Simulation summary

crystal	symmetry	method	result
orthorhombic BaPt2Al5	Immm	r2SCAN meta-GGA	resistivity × MFP, worst axis 26.3 ×10⁻¹⁶ Ω m²
orthorhombic YNiCu2Zn	Imm2	r2SCAN meta-GGA	resistivity × MFP, worst axis 14.3 ×10⁻¹⁶ Ω m²
tetragonal Sr2PdPt4As3	P-4m2	r2SCAN meta-GGA	resistivity × MFP, worst axis 28.2 ×10⁻¹⁶ Ω m²
orthorhombic Y3Os	Pnma	r2SCAN meta-GGA	resistivity × MFP, worst axis 35.4 ×10⁻¹⁶ Ω m²
Ni3Ir	C2/m	r2SCAN meta-GGA	resistivity × MFP, worst axis 12.6 ×10⁻¹⁶ Ω m²; spin polarization of the current 13 %
monoclinic CoNiPd3	P21/m	r2SCAN meta-GGA	resistivity × MFP, worst axis 10.9 ×10⁻¹⁶ Ω m²; spin polarization of the current 40 %
tetragonal CeFeSiN	P4/nmm	r2SCAN meta-GGA	resistivity × MFP, worst axis 48.3 ×10⁻¹⁶ Ω m²; spin polarization of the current 29 %
rhombohedral Y3Ni8Zn	R3m	r2SCAN meta-GGA	resistivity × MFP, worst axis 18.1 ×10⁻¹⁶ Ω m²
BaSrPd4Sn2	P-6m2	r2SCAN meta-GGA	resistivity × MFP, worst axis 114 ×10⁻¹⁶ Ω m²
tetragonal Sr2Mg3GaSn4	P-4m2	r2SCAN meta-GGA	resistivity × MFP, worst axis 875 ×10⁻¹⁶ Ω m²
tetragonal Ce2InGe2	P4/mbm	r2SCAN meta-GGA	resistivity × MFP, worst axis 63.3 ×10⁻¹⁶ Ω m²
monoclinic Mg8Pt2Sn	C2/m	r2SCAN meta-GGA	resistivity × MFP, worst axis 20.1 ×10⁻¹⁶ Ω m²
trigonal AcPaPt2Ge2	P-3m1	r2SCAN meta-GGA	resistivity × MFP, worst axis 436 ×10⁻¹⁶ Ω m²
orthorhombic Sr3Ge2Si2	Immm	r2SCAN meta-GGA	resistivity × MFP, worst axis 41.5 ×10⁻¹⁶ Ω m²
BaCuIn4	Pmma	r2SCAN meta-GGA	resistivity × MFP, worst axis 42.8 ×10⁻¹⁶ Ω m²
orthorhombic Mg8Pd2In3	Cmmm	r2SCAN meta-GGA	resistivity × MFP, worst axis 26.9 ×10⁻¹⁶ Ω m²
orthorhombic W3IrB3	Cmcm	r2SCAN meta-GGA	resistivity × MFP, worst axis 14.9 ×10⁻¹⁶ Ω m²
BaPtAg2In4	R-3m	r2SCAN meta-GGA	resistivity × MFP, worst axis 66.7 ×10⁻¹⁶ Ω m²
rhombohedral Pd3In2Bi2	R-3m	r2SCAN+rVV10	resistivity × MFP, worst axis 16.0 ×10⁻¹⁶ Ω m²
orthorhombic CoGa3	Pnma	r2SCAN meta-GGA	resistivity × MFP, worst axis 20.7 ×10⁻¹⁶ Ω m²
tetragonal Ca2Zn5Al3	P-4m2	r2SCAN meta-GGA	resistivity × MFP, worst axis 14.8 ×10⁻¹⁶ Ω m²
monoclinic PtAg2Au	C2/m	r2SCAN meta-GGA	resistivity × MFP, worst axis 12.0 ×10⁻¹⁶ Ω m²
orthorhombic Nb5VMo6	Immm	r2SCAN meta-GGA	resistivity × MFP, worst axis 8.34 ×10⁻¹⁶ Ω m²
orthorhombic Ta5Nb6Mo	Cmmm	r2SCAN meta-GGA	resistivity × MFP, worst axis 7.08 ×10⁻¹⁶ Ω m²